Calculated properties

HSEsol run on (1 0 0)-oriented AsGaIn4P4 surface (Imm2), slab thickness = 4.1 Å finished: electron affinity = 3.7 eV
optPBE-vdW run on Ag2HgGeSe4 (I-42m), (100) surface, 11.8 Å film finished: electron affinity = 5.3 eV
HSE run on (1 1 0)-oriented Co2Rb2RhS4 surface (Fmmm), slab thickness = 9.8 Å finished: electron affinity = 2.9 eV
rVV10 run on BrHHfSe (R3m), nanosheet, 3 layers thick (remark: doubtful) finished: electron affinity = 6.2 eV
r²SCAN run on KLi2AcBi2 (P-3m1), (11-20) surface, 7.3 Å film finished: electron affinity = 2.7 eV
HSE run on AsPSr2Zn, (100)-oriented film, ≈14-Å-thick layer with the outermost P substituted by N, indices in the ordered crystal's lattice basis finished: electron affinity = 1.9 eV
DFT-LDA run on vanadium trifluoride oxide, nanosheet finished: electron affinity = 6.5 eV
DFT-LDA run on (11-20)-oriented ordered AlAs0.6Sb0.4 surface (R3m), slab thickness = 8.3 Å finished: electron affinity = 4.4 eV
optB88-vdW run on (0 0 1)-oriented CdK2S4Sn surface (I-42m), slab thickness = 10.1 Å finished: electron affinity = 5.7 eV
DFT-LDA run on KPZn, (11-20)-oriented film, ~8 Å thick, outermost K replaced by Cs finished: electron affinity = 2.1 eV
r2SCAN+rVV10 run on (1 1 1)-oriented vacancy-ordered double perovskite rubidium hexachlorozirconate surface (Fm-3m), slab thickness = 11.7 Å finished: electron affinity = 3.2 eV
r²SCAN run on (0 0 1)-oriented AgRbS3 surface (C2/c), slab thickness = 3.5 Å finished: electron affinity = 2.5 eV